Q: What does r2SCAN meta-GGA give for the In_Sn defect (next to 1 Bi and 5 Sb) in BiSn₅Sb₄ in Fmmm (site fraction 1/15)?
A: The density of states within about 0.4 eV of the Fermi energy is 0.474 states/eV per atom.

Q: What does GGA-PBEsol give for GaPdCaSr in Amm2?
A: The polycrystalline shear wave velocity is 1.854 km s⁻¹ and the Θ_D (elastic) is 206.4 K.